Calculated properties

| crystal | method | density [g/cm^3] | E_coh [eV per atom] | N(EF) [per eV per atom] |
|---|---|---|---|---|
| A15 Ti3Pt | PBE | 8.76 | 6.00 | 1.30 |